[r²SCAN] Ba2SrIn2As4 (P-1), neutral barium vacancy, 36-atom cell, from the pure elements: energy of formation = 4.12 eV
[r²SCAN] MgZn2O3 (P3m1), zinc-site gallium (site 4 of 4), 1 in 16: unit-cell edge length a = 3.255 Å, lattice parameter c = 15.54 Å, ⟨d_NN⟩ (dopant site, 4-fold coordination) = 1.882 Å, per-atom volume change ΔV/V_0 = 0.598 %
[EAM (force field)] Ti4NiAl7 (001) surface (Immm), 6.0 Å film: specific surface energy = 1.19 J m-2
[r²SCAN] V7Ru5 (010) surface (Cmmm), 18.9 Å film: specific surface energy = 2.59 J m-2
[SevenNet-l3i5 (machine-learned potential)] RhCo5Ni (Cm): mean atomic volume = 11.5 Å³ per atom
[PET-OMat-S (machine-learned potential)] NiAs-type SnCu, tin-site palladium, 1 in 16: energy of substitution = 0.18 eV
[HSE] PdAg5 (010) surface (Cmmm), 12.0 Å film (remark: doubtful: it includes the strain energy of another functional's geometry): specific surface energy = 0.83 J m-2
[GGA-PBEsol] Cd2B2O5 (P-1), Hg substituting for B (site 1 of 2), 1 in 8: net spin magnetic moment per cell = 1 μB, largest local magnetic moment (spin contribution) = 0.255 μB
[GGA-PBEsol] TiPd2In (P63/mmc): electronic DOS in a window of about ±0.2 eV centered on the Fermi energy = 0.395 states/eV per atom, Voigt–Reuss–Hill shear modulus = 45.44 GPa, Young's modulus (Voigt–Reuss–Hill average) = 124.0 GPa, single-crystal elastic constant C11 = 228.8 GPa, single-crystal elastic constant C12 = 131.8 GPa, single-crystal elastic constant C13 = 98.54 GPa
[GGA-PBEsol] YInSe3 (R-3): theoretical maximum gap around the Fermi energy = 1.237 eV, theoretical highest occupied to lowest unoccupied eigenvalue gap = 1.237 eV
[HSE] TlO3Cl (11-20) surface (R3m), 8.9 Å film: ionization potential (IP) = 7.27 eV
[rVV10] RbNaMgO2, (001) film, about 9 Å thick (on the ordered crystal's own axes): theoretical minimum direct energy gap = 1.526 eV
[HSE] La4Ni3Sb8 (P-4m2), antimony-site bismuth (site 3 of 4), 6.25% Bi (remark: doubtful: the cells may differ in a second way, such as a distortion that only some of them made, so their differences needn't come from the stated change): electronic DOS in a window of about ±0.4 eV centered on the Fermi energy = 0.429 states/eV per atom
[HSE] HfZrAg (110) surface (I4mm), 4.5 Å film: work function = 3.89 eV
[r²SCAN] CuAgCdGeTe4 (C2) (remark: doubtful: so small a gap may close between the k-points): theoretical band gap = 0.09 eV
[r²SCAN] PdTeSe (P21/m), (010) surface, 7.8 Å film: electronic DOS in a window of about ±0.2 eV centered on the Fermi energy = 0.529 states/eV per atom
[r²SCAN] zincblende AlP, aluminum-site selenium, 1 in 27: unit-cell edge length a = 5.492 Å, ⟨d_NN⟩ (dopant site, 4-fold coordination) = 2.550 Å, per-atom volume change ΔV/V_0 = 0.671 %
[optPBE-vdW] SbTeI (C2/m), tellurium-site bromine, 1 in 12 (remark: doubtful: it includes the strain energy of another functional's geometry): energy of substitution = -0.18 eV
[r2SCAN+SOC] Li3SbNi2O6 (C2/m), (010) surface, 4.5 Å film: E_vac − E_CBM = 4.21 eV
[HSE] TaNb4Cu4Si4 (I4/m), neutral Nb vacancy, 26-atom cell: electronic DOS in a window of about ±0.4 eV centered on the Fermi energy = 0.302 states/eV per atom
[PET-OMat-S (machine-learned potential)] Rb2NbBr4I2 (I4/mmm), neutral rubidium vacancy, 36-atom cell, from the pure elements: energy of formation = 2.71 eV
[r²SCAN] CsNbP2O8 (C2/m), Br substituting for O (site 3 of 3), 1 in 24: net spin magnetic moment per cell = 1 μB, largest local magnetic moment (spin contribution) = 0.500 μB
[r2SCAN+SOC] Sc5ZrIn4 (P4/mmm) (remark: doubtful: it includes the strain energy of another functional's geometry): formation energy per atom = -0.45 eV per atom
[HSE] ordered Cd0.625Zn0.375Se (P3m1), neutral zinc interstitial, 48-atom cell: largest host-atom relaxation distance = 0.104 Å